Simulation summary

When an O vacancy with added N near the interface of amorphous SiO2 on amorphous InGaZnO4 (0.3 Å into the amorphous SiO2 from interface 1) is calculated with HSE (remark: one site in one model; the passivant doesn't stay bonded at the defect; a nearby site is lower; a lower state of another sort isn't counted; includes a wider rearrangement of the stack; an unsure charge correction; its depth differs with its charge; this method missed its lab check), the transition level above valence band of amorphous InGaZnO4 (+4/+3) is 0.98 eV.